Computed values

Q: What does r²SCAN+rVV10 with HSE06 band edges give for monolayer GaS on NbC(100) (remark: this method failed a lab check: a barrier's change between two contacts, against spectra)?
A: The Schottky barrier height for electrons is 0.312 eV and the Schottky barrier height for holes is 2.963 eV.

Q: What does r²SCAN+rVV10 give for single-layer GaSe/Cr (100) (remark: the sheet didn't stay whole)?
A: The unrelaxed W$_{sep}$ is 4.493 J m-2, the height of the monolayer above the substrate surface is 1.802 Å, the WF of the contact is 4.141 eV and the shift of the vacuum level caused by the 2D overlayer is 0.859 eV.

Task: estimate the r2SCAN result for a film of VH$_{2}$ on β-Ga$_{2}$O$_{3}$ (100).
Answer: interfacial energy 1.26 J m-2

Task: estimate the r2SCAN result for As in place of Si at the interface of SiO2 on Si(001), graded model (1.69×10¹⁴ per cm²) (remark: a nearly equal site gives another shift; energies inside the oxide are probably several eV too high; an idealized interface; this method failed its lab check).
Answer: energy with respect to the main interfacial site when replacing Si in the silicon interior 0.01 eV, energy for Si-site substitution in the sixth atomic plane of Si with respect to the main interfacial site 0.06 eV, energy for Si-site substitution in the third atomic layer of Si with respect to the main interfacial site 0.09 eV, E(Si site, 2nd atomic layer of Si) − E(main interface site) 0.00 eV, substitutional impurity energy in the first atomic plane of silicon, referenced to the principal interfacial site 1.71 eV and energy at the Si site in bulk SiO$_{2}$ relative to the main interface site 6.47 eV

Q: What does HSE06 + spin-orbit coupling give for the interface of AlAs with In$_{0.1875}$Ga$_{0.8125}$As, (001) orientation, at the in-plane lattice constant of GaAs?
A: The band offset CBM(second layer) − CBM(first layer) is -0.278 eV, the band offset VBM(first layer) − VBM(second layer) is -0.659 eV, the calculated bandgap of the first layer is 1.971 eV and the calculated bandgap of the second layer is 1.035 eV.

Task: estimate the r²SCAN+rVV10 with HSE06 band edges result for a bilayer with SnSb$_{2}$Te$_{4}$ on top of In2Se3-oct (remark: unreliable, as it has next to no gap; this method failed a lab check: barrier for holes).
Answer: band offset VBM(bottom layer) − VBM(top layer) -1.695 eV

Task: estimate the HSE06 result for H as an interstitial at the interface of Pt(001) on GaN(0001) (1.42×10¹⁴ per cm²) (remark: a coarse k-mesh; a lone dopant may differ; an idealized interface; the same calculation in r2SCAN failed its lab check on Si and Ge).
Answer: ΔΦ$_{Bn}$ (doped − undoped) -0.02 eV

Task: estimate the r²SCAN+rVV10 result for Cr (111) on top of V$_{2}$O$_{5}$ (001) (remark: this method failed a lab check: work of separation).
Answer: work of separation 3.86 J m-2

Task: estimate the r²SCAN+rVV10 result for CuPd (110)/B-terminated Mo$_{2}$B (001).
Answer: work of separation 3.85 J m-2, work of adhesion (capped at twice the metal surface energy) 3.85 J m-2, wetting angle θ 14 deg and interfacial spacing d 1.58 Å

Task: estimate the r²SCAN+rVV10 with HSE06 band edges result for Ni (001)/WO$_{3}$ (001).
Answer: Schottky barrier height for electrons 0.25 eV

Q: What does r²SCAN+rVV10 give for Pmc21 AlGaN2(100) on Fm-3m CoSi2(110), which rearranged (remark: this method missed its lab check)?
A: The film electronic permittivity (out-of-plane) is 4.76.

Task: estimate the r²SCAN+rVV10 with HSE06 band edges result for a cubic La (111) contact on Zr$_{2}$N$_{2}$S (0001) (remark: this method failed a lab check: a barrier's change between two metals on one substrate).
Answer: Schottky barrier height for electrons -0.30 eV and Schottky barrier height for holes 1.74 eV

Q: What does r²SCAN+rVV10 with HSE06 band edges give for a hexagonal MoS$_{2}$ (0001)/CuInTe$_{2}$ (103) junction?
A: The band offset VBM(film) − VBM(substrate) is -0.70 eV and the band offset CBM(film) − CBM(substrate) is -0.08 eV.

Task: estimate the r²SCAN+rVV10 result for Ta$_{2}$Te$_{3}$ (20$\bar{1}$) on top of ZnSe (110) (remark: this method failed a lab check: work of separation).
Answer: work of separation 0.23 J m-2

Task: estimate the r²SCAN+rVV10 result for CuBr (110) on top of AlP (110).
Answer: work of separation 1.27 J m-2, minimum distance across the interface 2.17 Å and interface dipole potential step -0.38 eV

Q: What does r²SCAN+rVV10 give for Pb (001)/Si-terminated W$_{5}$Si$_{3}$ (110)?
A: The work of separation is 1.14 J m-2, the work of adhesion (capped at twice the metal surface energy) is 0.93 J m-2, the wetting angle θ is 0 deg and the interfacial spacing d is 2.08 Å.

Task: estimate the r²SCAN+rVV10 result for Ag(111) on ZnGa2O4(001) (spinel structure).
Answer: interfacial spacing d 1.84 Å

Q: What does r²SCAN+rVV10 with HSE06 band edges give for a HoHg (110) contact on MgCl$_{2}$ (0001) (remark: this method failed a lab check: a barrier's change between two metals on one substrate; 4f levels left out)?
A: The Schottky barrier height for electrons is 0.97 eV and the Schottky barrier height for holes is 6.03 eV.

Q: What does r²SCAN+rVV10 with HSE06 band edges give for P-3m1 Rb2PtC2(11-20) on Pn-3m SiC2N4(111)?
A: The band offset VBM(film) − VBM(substrate) is 2.32 eV and the band offset CBM(film) − CBM(substrate) is -1.76 eV.

Task: estimate the r²SCAN+rVV10 result for a bilayer with phosphorene on top of BiI$_{3}$.
Answer: interlayer binding energy per unit area 12.84 meV Å⁻², vdW gap width 3.637 Å and interfacial dipole step ΔV 0.052 eV

Task: estimate the r²SCAN+rVV10 result for Bi (01$\bar{1}$2) on top of ZnWO$_{4}$ (010) (remark: this method failed a lab check: work of separation).
Answer: work of separation 0.43 J m-2

Task: estimate the r²SCAN+rVV10 result for the SnO (001)/Cu2ZnGeS4 (001) interface.
Answer: work of separation 0.67 J m-2, minimum interfacial distance 2.64 Å and interface dipole barrier -0.79 eV

Q: What does r²SCAN+rVV10 give for LaSeF (10$\bar{1}$0) on top of Si (110)?
A: The work of separation is 0.74 J m-2, the minimum interfacial distance is 1.67 Å and the interface dipole barrier is -1.42 eV.

Task: estimate the r²SCAN+rVV10 result for Pd (100) on top of MgSe (100) (remark: this method failed a lab check: work of separation).
Answer: work of separation 1.76 J m-2

Task: estimate the r²SCAN+rVV10 result for Fm-3m NdTe(100) on Fd-3m Ag2MoO4(110) (remark: this method failed a lab check: work of separation).
Answer: work of separation 1.97 J m-2

Task: estimate the HSE06 + spin-orbit coupling result for In0.0625Al0.5Ga0.4375N/AlN on Al0.375Ga0.625N(0001) (remark: this method failed a lab check: barrier for holes).
Answer: band offset VBM(first layer) − VBM(second layer) 0.400 eV

Task: estimate the r²SCAN with HSE06 band edges result for a film of HfH$_{2}$ on Ge (001) (remark: this method failed its lab check).
Answer: Schottky barrier height for electrons 0.44 eV and Schottky barrier height for holes 0.21 eV

Task: estimate the r2SCAN result for a film of Y$_{3}$Si$_{5}$ on Si (111), with Sn segregation.
Answer: interfacial energy 0.30 J m-2

Q: What does r²SCAN+rVV10 with HSE06 band edges give for Fd-3m Ge(110) on Pnma MoO3(100)?
A: The band offset VBM(film) − VBM(substrate) is 3.09 eV and the band offset CBM(film) − CBM(substrate) is 0.56 eV.

Task: estimate the r2SCAN result for O as an interstitial at the interface of NiSi0.5Ge0.5(010) on Si0.5Ge0.5(001) (1.62×10¹⁴ per cm²) (remark: another sort of site lies lower; an idealized interface; this method failed its lab check).
Answer: energy of an interstitial in Si$_{0.5}$Ge$_{0.5}$ away from the interface, relative to the main interface site 0.38 eV, energy at an interstitial site in the interface with respect to the main interfacial site 0.00 eV, energy of an interstitial in NiSi$_{0.5}$Ge$_{0.5}$ away from the interface, relative to the main interface site 2.77 eV and energy at the Ni site in bulk NiSi$_{0.5}$Ge$_{0.5}$ relative to the main interface site 1.40 eV

Q: What does HSE06 + spin-orbit coupling give for the interface of In$_{0.5}$Ga$_{0.5}$P with Ge, (110) orientation, at the in-plane lattice constant of GaAs?
A: The band offset VBM(first layer) − VBM(second layer) is -1.000 eV, the calculated bandgap of the first layer is 1.945 eV and the calculated bandgap of the second layer is 0.711 eV.

Q: What does r²SCAN+rVV10 give for TiSe$_{2}$ (0001) on top of LaSb$_{5}$O$_{12}$ (10$\bar{1}$1) (remark: this method failed a lab check: work of separation)?
A: The work of separation is 0.17 J m-2.